Formula & Symmetry & System & Theory & Remark & Highest optical phonon frequency at Γ [cm-1] \\
\hline
SnGe5P6 & Cm, monoclinic & 3 GPa & rVV10 & without LO-TO splitting & 362 \\